Crystal & Symmetry & System & Functional & Remark & Result \\
\hline
the reaction Hf(NH2)Cp2* → HfCp2* + NH2* on Hf/N-terminated HfN(100) & - & - & optB88-vdW//rev-vdW-DF2 & this method puts whole depositions too far uphill & reaction energy (each species adsorbed separately) 0.52 eV \\
elementary step Al(CH$_{3}$)$_{3}$* → Al(CH$_{3}$)$_{2}$* + CH$_{3}$* on the Rh(211) surface precovered by acetylacetonate (1.7 per nm²) & - & 1.78 nm² cell, acac: acetylacetonate & harmonic transition-state theory on rev-vdW-DF2 & this method missed its lab check on clean surfaces' barriers; an adsorbed state may be short-lived; it may split as it lands; only an estimate, as no saddle converged; may be too fast, as any rise to the separated fragments isn't counted & log10 of the forward rate constant in s⁻¹ (200 °C) 10.6; log10 of the forward rate constant in s⁻¹ (300 °C) 11.0; log10 of the forward rate constant in s⁻¹ (400 °C) 11.4 \\
dimolybdenum carbide & Pbcn & K diffusion by exchange with a vacancy, on Mo's site, paired with a vacancy of Mo, axes a < c < b & DFT-r2SCAN & this method missed its lab check & activation energy of diffusion at a fixed vacancy concentration 2.08 eV \\
zincite (zinc oxide) & - & Na$_{Zn}$–Na$_{Zn}$ pair, in its lowest form at each charge & HSEsol & not checked against measurements & lowest principal value of the elastic dipole (positive if it expands the crystal) (charge -1, Fermi level at the valence band top) 9.1 eV; middle principal value of the elastic dipole (positive if it expands the crystal) (charge -1, Fermi level at the valence band top) 11.8 eV; highest principal value of the elastic dipole (positive if it expands the crystal) (charge -1, Fermi level at the valence band top) 12.4 eV \\
perovskite BaTiO3 with 1 Nb for Ti and 1 N for O in 8 formula units & - & lowest arrangement found, stress-free, space group Cm, pseudocubic axes a ≤ b ≤ c & DFT (LDA) & not checked against measurements; includes local shifts around the defects & mean polar displacement of Ti along a 0.067 Å; mean polar displacement of Ti along b 0.067 Å; mean polar displacement of Ti along c 0.115 Å \\
amorphous form of Ga$_{2}$O$_{3}$ & - & Ga atom (bonded to 4 O; 3.38 Å from the defect) at an O vacancy (charge 0; the missing O was bonded to 3 Ga; nearest metals Ga at 1.4 Å, Ga at 1.7 Å, Ga at 2.3 Å, Ga at 3.3 Å and Ga at 3.4 Å) & DFT-r2SCAN & not checked against measurements; a learned potential made the glass; includes a lasting rearrangement of the glass; with the core hole its sign may differ & initial-state Ga 1s binding-energy shift (relative to its element's mean in the defect-free film) -0.12 eV; initial-state Ga 1s binding-energy shift (relative to the same atom without the defect) -0.13 eV \\
Ti at the Σ3 (112)[1-10] symmetric tilt grain boundary in fcc Ir & - & one solute atom per 0.72 nm² & RPBE & only its sign in r2SCAN was checked against measurements & Rice-Wang change in the work of separation per solute atom (negative if embrittling) (solute at its most stable site on either fracture surface) -0.35 eV \\
4H-silicon carbide & - & S$_{C}$–O$_{C}$ pair, 4H polytype, charge +2, on the C site with 4 Si at 1.89 Å, atom: O with 3 Si at 1.76 to 1.95 Å, part of the defect & PBEsol ΔSCF on r²SCAN geometries & such values missed their lab check & core-level O 1s binding-energy shift (relative to O on C's site at charge +2) -0.98 eV \\